HfTaV<sub>4</sub>N<sub>6</sub> [#156], (10-10) in-plane biaxial strain of -2.4% / DFT (r2SCAN) / density of states within about 0.4 eV of the Fermi energy: 0.595 states/eV per atom / elastic strain energy: 10.05 meV per atom / average in-plane stress (tensile positive): -6.579 GPa
NdGa3 [Pm-3m] / WC / density of states within about 0.4 eV of the Fermi energy: 1.463 states/eV per atom / highest spin magnetic moment among all atomic sites: 3.189 Bohr magnetons
Nb3ReS4Se4 [P3m1] / DFT (LDA) / density of states within about 0.4 eV of the Fermi energy: 0.675 states/eV per atom
Au<sub>4</sub>Cu<sub>2</sub>Pd<sub>3</sub>Sn<sub>3</sub> [#156] / DFT (r2SCAN) / density of states within about 0.4 eV of the Fermi energy: 0.468 states/eV per atom